Crystal	Symmetry	experimental value	Functional	Result
trigonal Cs₂LiRuBr₆	P3̄m1, no. 164	-	r2SCAN+rVV10	highest magnetic moment on any atom 0.78 Bohr magnetons; saturation magnetization 0.00 T
CrCl2F	Immm	-	r2SCAN+U fit to orders, Monte Carlo	T_N from exchange constants fitted to spin-configuration energies 28 K
orthorhombic sodium metaniobate	Pnma, no. 62	NaNbO3 (orthorhombic, Pbcm): formation enthalpy = -1287 kJ/mol (298 K)	DFT (PBE)	E_form -2.5 eV per atom
orthorhombic Sb₂SeS₂	Pnma, no. 62	-	HSEsol	average volume per atom 25 Å³ per atom